Calculated properties

| Compound | Space group | System | Functional | Remark | Result |
|---|---|---|---|---|---|
| orthorhombic GeRu5Sc6(001) surface | Immm | 13.5 Å film | r2SCAN+D3(BJ)-ATM+SOC | doubtful | density of states within about 0.2 eV of the Fermi level 0.636 states/eV per atom |
| orthorhombic Cd2O4Sn | - | neutral Sn self-interstitial, 28-atom cell | SCAN | - | calculated widest gap near the Fermi level 0.238 eV; calculated gap between filled and empty levels 0.238 eV |
| tetragonal AlAuNb(100) surface | I4mm | 8.9 Å film | DFT (LDA) | - | work function 4.19 eV |
| SbTh | - | film, in (110) orientation,, about 11 Å thick, with Gd for the outermost Th | DFT (r2SCAN) | - | density of states within about 0.2 eV of the Fermi level 0.475 states/eV per atom; spin polarisation near the Fermi level 37.48 %; largest spin moment on one atom 7.266 μB |